Calculated properties

Calculations on a 2D form of Mg2MnI6 in P-31m (2 ML) with r2SCAN+rVV10 yield a largest spin moment on one atom of 4.632 μB.
With MACE-MPA-0+D3(BJ) (machine-learned potential), we obtain for the (010) surface of BaCuBiSe3 in P21/m (10.4 Å film) a surface energy of 0.67 J/m².
Calculations on the Zr_Ti defect in Hf2Nb2TiC5 in R3m (substituted fraction x = 1/4) with DFT-PBEsol yield a substitution energy of 0.11 eV.
Calculations on SrCaMgPBi in Cmc21 with DFT-HSE06 yield a theoretical band gap of 1.26 eV.